MACE-MPA-0 (machine-learned potential) run on Mg2ScZn (I4/mmm) (remark: without LO-TO splitting) finished: highest phonon wavenumber at q = 0 (without LO–TO splitting) = 228 cm-1
PET-OMat-S+D3(BJ) (machine-learned potential) run on K₂AgAuS₂ (potassium silver gold sulfide) (C2/m) (remark: without LO-TO splitting) finished: highest phonon wavenumber at q = 0 (without LO–TO splitting) = 331 cm-1